We ran LAK on r2SCAN geometries on an O atom (bonded to 2 In and 1 Zn at 1.87 to 2.21 Å) in a-InGaZnO4 model prepared by cooling at 270 K/ps (melt-quench model no. 1, without defects) (remark: such values missed their lab check; a learned potential made the glass) and found that its electric quadrupole coupling constant C_Q of the O-17 nucleus is 5.81 MHz.